At the r²SCAN level, an In atom (with a share of the trapped electrons; neighbours O at 2.13, 2.13 and 2.14 Å; nearest metal Zn at 2.92 Å; 2.63 Å from the defect) at an O vacancy holding one H (charge -1; as H on metal; the missing O was bonded to 4 In; nearest metals In at 2.2 Å, In at 2.4 Å, In at 2.5 Å, In at 2.6 Å and In at 2.6 Å) in amorphous In-Ga-Zn oxide (In:Ga:Zn = 10:1:1) (remark: a learned potential made the glass; it may ionize in a larger cell; metals trap two of the electrons, and in HSE06 such forms are almost never as stable as charge +1) shows a defect-induced increase in the s-electron population of the atom's sphere of 0.19. According to transition-state theory on optB88-vdW//r²SCAN+rVV10, the reaction O-H* + MoCl5 → O-MoCl4* + HCl at a full inhibitor layer of bis(dimethylamino)dimethylsilane (bound by SiMe2(NMe2)2 + H* → SiC4H12N* + C2H7N; 1.7 per nm²) on amorphous HfO2 with 6.7 OH per nm² (1.19 nm² cell, gas at 10 Pa) (remark: not checked against measurements; from a constrained structure, not a true saddle; includes a rearrangement of the surface; one patch of a glass that a learned potential made; with estimated vibrations) has a log10 of the site-normalized net reaction rate in s⁻¹ at 250 °C, with competing channels neglected of 2.7, a log10 of the site-normalized net reaction rate in s⁻¹ at 400 °C, with competing channels neglected of 1.7 and a log10 of the site-normalized net reaction rate in s⁻¹ at 550 °C, with competing channels neglected of 1.0. At the LDA on r²SCAN+rVV10 geometries level, a wurtzite GaN(0001) slab between two CoAl(110) contacts held at equal potential (8 cation planes thick, CsCl-type CoAl strained to fit the film, abrupt single-domain model) (remark: the same calculation in HSE06 missed its lab check; sensitive to spin; in GaN, electron barriers came out too high and hole barriers too low) shows an n-type Schottky barrier with polarisation pointing away from the interface of 0.43 eV, an electron Schottky barrier height with polarization pointing toward the interface of 1.17 eV, a p-type Schottky barrier with polarisation pointing away from the interface of 1.52 eV and a hole Schottky barrier height with polarization pointing toward the interface of 0.78 eV. At the r²SCAN+rVV10 level, a full inhibitor layer of aniline (bound by aniline → C6H6N* + ½ H2) on bare W(110) (1.48 nm² cell, 2.0 molecules per nm²) (remark: the full layer's count is a toss-up) shows an average N-W distance in the surface bonds of 2.21 Å, an average C-W distance in the surface bonds of 2.40 Å, a mean qB of the largest adsorbed fragment of each molecule of -1.72 e and an inhibitor-induced change in the dipole moment of the cell, relative to the uninhibited surface, positive if its positive end points away from the surface of 1.44 e Å. According to RPBE//rev-vdW-DF2, RhCl(CO)₂(a) → Rh(CO)₂(a) + Cl(a) on the Rh(111) facet has an activation barrier relative to the adsorbed reactant of 0.19 eV and a transition-state energy referenced to the vapour-phase reactant of -1.73 eV. At the HSE06 on r²SCAN geometries level, a Ga atom (bonded to 4 O; to 6 O without the defect; 3.73 Å from the defect) at an O vacancy (charge +2; the missing O was bonded to 4 In; nearest metals In at 2.1 Å, In at 2.2 Å, In at 2.6 Å, In at 2.9 Å and In at 3.5 Å) in In-Ga-Zn oxide (amorphous, 2:1:1 metal atomic ratio) (remark: such values missed their lab check; a learned potential made the glass) shows a C_Q (e²qQ/h) of ⁷¹Ga of 15.1 MHz. At the r²SCAN+rVV10 level, ZrO₂ with the monoclinic P21/c structure, N incorporated on 3.12% of anion sites, O-site vacancies (1.56%) providing charge compensation (clamped to the polar phase's (111) plane at +2% biaxial strain, in its own lowest orientation, Zr32O61N2 cell) shows a mass per unit volume of 5.973 g/cm^3 and an effective polar-mode frequency of 342 cm-1. According to PBE0-D3(BJ)//ωB97X-D3(BJ), the gas-phase dissociative electron attachment e⁻ + Cu(thd) → Cu⁻ + thd (thd: 2,2,6,6-tetramethyl-3,5-heptanedionato) (remark: not checked against measurements) has a minimum energy thermochemically required for the reaction at 0 K of 2.19 eV. According to DFT-LDA, wurtzite-type AlN with calcium substituted on 16.7% and titanium on 16.7% of the cation sites ((0001) film at -3% biaxial strain, one quasi-random Al32Ca8Ti8N48 cell) (remark: not checked against measurements) has a longitudinal wave velocity along the c axis at constant electric displacement of 9.37 km s⁻¹. At the rev-vdW-DF2 level, the Al-terminated (110) facet of γ-phase TiAl with adsorbed Ti atoms (1.37 nm² cell) (remark: not checked against measurements; lies above a mixture of thinner and denser layers in rev-vdW-DF2) shows an average formation energy per adsorbate at a coverage of 4.4 nm⁻², relative to bulk Ti of 0.35 eV, an average formation energy per adsorbate at a coverage of 11.7 nm⁻², relative to bulk Ti of 0.21 eV, an average formation energy per adsorbate at a coverage of 13.1 nm⁻², relative to bulk Ti of 0.18 eV and an average formation energy per adsorbate at a coverage of 16.1 nm⁻², relative to bulk Ti of 0.14 eV. At the r²SCAN+rVV10 level, a freestanding ZrO₂ membrane with (100) faces and 8 cation layers, derived from the tetragonal P42/nmc polymorph (indexed on a 3.6 × 3.6 × 5.2 Å cell, with 1 NH3 taken up on each face per 37 Å² cell) (remark: not checked against measurements) shows a total energy of the corresponding bulk phase relative to the bulk m-phase (P21/c) of 60.9 meV per cation. According to RPBE//rev-vdW-DF2, CH2C(CH2)C(CH2)CH2 adsorbed on Al-terminated RuAl(100) (remark: the same calculation in rev-vdW-DF2 missed its lab check) has an E_form using CH₄ gas and H₂ gas as references of 6.16 eV. According to transition-state theory on rev-vdW-DF2//r²SCAN+rVV10, the reaction Cl* + H* → HCl(g) (recombinative desorption) at the two atoms of one dimer (Si-Cl and Si-H) on otherwise clean Si₀.₇₅Ge₀.₂₅ (001) surface with its 2×1 reconstruction (2.41 nm² cell) (remark: r2SCAN+rVV10 missed its lab check on barriers; a higher saddle may lie on the way; one random arrangement of the alloy; the products lie above the transition state; the saddle may be that of another motion; the surface rearranged as it relaxed) has a log k (base 10, s⁻¹), 400 °C of -2.8, a log k (base 10, s⁻¹), 600 °C of 1.2, a log k (base 10, s⁻¹), 800 °C of 3.7 and a log k (base 10, s⁻¹), 1000 °C of 5.5. At the LAK ΔSCF on r²SCAN geometries level, an O atom (neighbours Zn at 1.87 Å (which has 4 O), Zn at 1.99 Å (4 O), Zn at 2.06 Å (5 O), In at 2.24 Å (5 O)) in InGaZnO₄ (amorphous, low density, 4.75 g/cm³) (defect-free, quenched sample 3) (remark: not checked against measurements; a learned potential made the glass) shows a XPS chemical shift ΔEb of the O 1s level relative to its mean in the defect-free film of -0.35 eV. At the transition-state theory on rev-vdW-DF2//r²SCAN+rVV10 level, the reaction Hf(NMe2)4 → C8H23HfN4* + H* (by C-H scission; Hf(NMe2)4 = tetrakis(dimethylamido)hafnium) at a full inhibitor layer of butanethiol (bound by BuSH → C4H9S* + ½ H2; 5.4 per nm²), less one molecule per cell, on bare Pt(111) surface (1.67 nm² cell, gas at 10 Pa) (remark: not checked against measurements; a product has no bond to the surface, and might desorb; an unconfirmed saddle; with estimated vibrations) shows a log10 kr (reverse reaction, kr in s⁻¹) at 250 °C of 6.3. According to RPBE//rev-vdW-DF2, the reaction SiH3* → SiH2* + H* on Ru(0001) (remark: not checked against measurements) has an energy of reaction with all species adsorbed separately of -0.11 eV. At the LAK on r²SCAN geometries level, an O atom (bonded to 2 Ga and 2 Zn at 1.87 to 2.12 Å) in In-Ga-Zn oxide (amorphous, 1:1:4 metal atomic ratio) (defect-free, quenched sample 2) (remark: such values missed their lab check; a learned potential made the glass) shows a ¹⁷O QCC (C_Q) of 2.81 MHz. At the HSE level, substitutional N at the O site in a-InGaZnO with In:Ga:Zn = 1:1:2 (mean over sites, Fermi level at the conduction band minimum, against ½N2 and ½O2) (remark: a learned potential made the glass; not checked against measurements, and a related check on crystals missed) shows a formation energy of the defect in the +1 charge state of 5.72 eV and a formation energy of the defect in the -1 charge state of 3.63 eV. According to LAK on r²SCAN geometries, Sn-doped GaAs (F-43m, 6.25% of Ga sites substituted, 1.4×10²¹ cm⁻³) (periodic array of neutral dopants, at the undoped r2SCAN lattice, no spin-orbit coupling) (remark: the same calculation in HSE06 missed its lab check; the sampled k-points may miss some valleys) has an electron effective mass from the plasma frequency of 0.253 m_0 and an unscreened plasma energy ħω_p of 2.74 eV. At the RPBE on r²SCAN+rVV10 geometries level, one vanadium atom on an unsupported, defect-free monolayer of GaSe (remark: not checked against measurements; the highest hop lies on one face, not in the crossing) shows an energy barrier for passing through the monolayer from its lowest-energy site of 1.41 eV. At the r²SCAN+rVV10 level, a free-standing (101) film of 8 cation layers cut from polar orthorhombic (Pca21) Hf0.5Zr0.5O2 (polar axis c, Hf and Zr in alternate planes, with 3 × (O replaced by 2 F) on each face per 37 Å² cell) (remark: not checked against measurements) shows an interplanar spacing of cation planes 7 and 8, indexed from the surface the polarization points toward of 1.714 Å. At the PBEsol at r²SCAN's lattice level, platinum on a lattice site adjacent to an interstitial hydrogen atom in Si (charge -1, C1 but nearly Cs symmetry) (remark: the ground state's spin is unsure) shows a bond length r(H–Pt) at the defect centre (64-site cell, one-point Brillouin-zone sampling) of 1.636 Å. According to r²SCAN, wurtzite-type AlN with calcium substituted on 8.33% and vanadium on 4.17% of the cation sites (stress-free, one quasi-random Al42Ca4V2N48 cell, lowest unconstrained path found for polarization reversal in 48 formula units) (remark: not checked against measurements) has a polarisation switching barrier of 62.6 meV per formula unit. According to r²SCAN, an O atom (bonded to 3 In and 1 Zn at 1.93 to 2.26 Å) in In-Ga-Zn oxide (amorphous, 5:1:3 metal atomic ratio) (defect-free, quenched sample 4) (remark: such values missed their lab check; a learned potential made the glass) has a ¹⁷O QCC (C_Q) of 2.46 MHz and an EFG tensor asymmetry of 0.07. According to HSE06 on r²SCAN geometries, an O atom (bonded to 3 In at 2.06 to 2.10 Å) in amorphous InGaO_x (In/Ga = 3/1) (defect-free, quenched sample 1) (remark: such values missed their lab check; a learned potential made the glass) has a ¹⁷O QCC (C_Q) of 6.31 MHz. According to r²SCAN + a Boltzmann size-effect model, cubic Laves phase Al₂La [Fd3̄m] ((111) top surface, current in that plane and perpendicular to [10-1], single crystal with fully diffuse surfaces) (remark: not checked against measurements; its bulk resistivity comes from a calculation that missed its lab check) has a 295 K resistivity of a square nanowire, 5 nm × 5 nm cross-section of 83.8 μΩ-cm, a 295 K resistivity of a square nanowire, 10 nm × 10 nm cross-section of 67.0 μΩ-cm and a 295 K resistivity of a square nanowire, 20 nm × 20 nm cross-section of 58.9 μΩ-cm. According to r²SCAN+rVV10, AlMe3 adsorbed on bare NiSi(010), in the setting Pnma, whose b is the shortest axis (coverage 0.89 per nm², intact) (remark: the thin slab distorts; the surface is metastable, as it has a lower form; at best metastable, as a reacted form is lower in r2SCAN+rVV10) has a shortest Al(adsorbate)-Ni(surface) bond length of 2.40 Å, a shortest C(adsorbate)-Ni(surface) bond length of 2.15 Å, a largest Δr(Al–C) upon adsorption of 0.188 Å and a largest Δr(C–H) upon adsorption of 0.013 Å. At the collision theory for hard spheres 5 Å across level, the gas-phase reaction Ru(C2H5)Cp(CO)2 + Si(O)(OSiH3)3 → Ru(C2H4)Cp(CO)2 + Si(OH)(OSiH3)3 (second reactant: a molecular model of a non-bridging oxygen, which is an Si-O radical; surface modeled: silica) (remark: not checked against measurements; no saddle was found, and the real rate may be far lower) shows a log10 k∞ at 100 °C (upper limit, k∞ in cm³ molecule⁻¹ s⁻¹) of -9.7, a log10 k∞ at 200 °C (upper limit, k∞ in cm³ molecule⁻¹ s⁻¹) of -9.6, a log10 k∞ at 300 °C (upper limit, k∞ in cm³ molecule⁻¹ s⁻¹) of -9.6 and a log10 k∞ at 400 °C (upper limit, k∞ in cm³ molecule⁻¹ s⁻¹) of -9.5. At the RPBE level, a Si dangling bond (backed by three N) near the interface of Si3N4 on the polar faces of Al0.25Ga0.75N (5.1 Å into the amorphous Si3N4 from interface 2, the N face, (000-1), of Al0.25Ga0.75N against Si3N4, total charge 0, reaction: Si-H + H′2 → Si-H′ + HH′) (remark: one path at one site in one model; not checked against measurements) shows a forward activation energy of 2.14 eV. According to CCSD(T)//ωB97X-D3(BJ), the gas-phase dissociative ionization e⁻ + SnMe2I2 → SnMe2I + I⁺ + 2 e⁻ (remark: not checked against measurements) has a minimum energy thermochemically required for the reaction at 0 K of 13.04 eV. At the r²SCAN on r²SCAN+rVV10 geometries level, intact adsorbed SiH4 on pristine Mo(110) (coverage 0.89 per nm²) (remark: partly dissociated, with a bond stretched by over 18%; at best metastable, as a reacted form is lower) shows an electron work function (EWF) with adsorbate of 4.51 eV. At the ωB97M-V//ωB97X-D3(BJ) level, the gas-phase dissociation Ru(EtCp)Me → RuMe + EtCp (remark: not checked against measurements) shows a BDE at 0 K of 3.90 eV.